DFT results

We ran rev-vdW-DF2 on ScZrBBr2 in R3m and found that its mass density is 4.83 g cm⁻³.
We ran PBE on BaAg2Ge2 in I4/mmm and found that its mass density is 7.04 g cm⁻³, its decomposition energy (negative if stable) is -18 meV/atom, its energy of cohesion is 3.23 eV per atom and its N(EF) is 0.37 per eV per atom.
We ran r²SCAN on Gd2CCl in R-3m and found that its mass density is 7.41 g cm⁻³, its energy of cohesion is 5.52 eV per atom and its N(EF) is 0.24 per eV per atom.
When Ag1 I2 Li1 in I4_1/amd, #141 is calculated with r²SCAN+rVV10, the mass density is 5.55 g cm⁻³, the decomposition energy (negative if stable) is 18 meV/atom and the energy of cohesion is 2.71 eV per atom.
We ran r²SCAN on Ba2GdNbO6 (barium gadolinium niobate) in I4/m, #87 and found that its mass density is 6.71 g cm⁻³, its decomposition energy (negative if stable) is -56 meV/atom and its energy of cohesion is 6.50 eV per atom.
When hexagonal bromide of Millon's base is calculated with r²SCAN+rVV10, the mass density is 7.67 g cm⁻³, the decomposition energy (negative if stable) is 391 meV/atom and the energy of cohesion is 1.81 eV per atom.
We ran r²SCAN on Cd1 F8 Nd8 S9 in I4/mmm, #139 and found that its mass density is 5.96 g cm⁻³.
When Al2 Si2 U1 in Cmmm, #65 is calculated with r²SCAN, the mass density is 6.69 g cm⁻³, the decomposition energy (negative if stable) is 51 meV/atom, the energy of cohesion is 4.61 eV per atom and the N(EF) is 0.62 per eV per atom.